| crystal | symmetry | case | functional | remark | result |
|---|---|---|---|---|---|
| Ba$_2$InO$_3$Cl | P4/nmm, No. 129 | - | DFT-r2SCAN | - | density 5.80 g/cm³; energy above competing phases -32 meV/atom; cohesive energy 4.90 eV/atom |
| MgZnNiTi3O9 | P3 | - | r2SCAN+U | - | formation energy -2.80 eV/atom |
| hexagonal Mg$_3$BN$_3$ | - | - | DFT-PBEsol | - | net magnetic moment 0.00 μB/atom |
| Cd$_2$SnSiP$_4$ | I-4, No. 82 | - | r2SCAN+rVV10 | - | density 4.46 g/cm³; energy above competing phases 3 meV/atom; cohesive energy 3.36 eV/atom |
| UCo$_3$Si$_2$ | C2/m, No. 12 | - | r2SCAN+rVV10 | the magnetic order is undecided | net magnetic moment 0.17 μB/atom |
| LiAg$_3$In | R-3m, No. 166 | slab: large | RPBE | −0.88 eV on another face | adsorption energy of OH by RPBE -1.27 eV |
| Ho2TeSe2 | Fddd | - | r2SCAN+rVV10 | - | volume 30.0 Å³/atom |
| Ti$_3$Ni$_4$Zn | R-3m, No. 166 | (01-15) facet, without spin polarization | DFT-r2SCAN | - | work function 3.76 eV |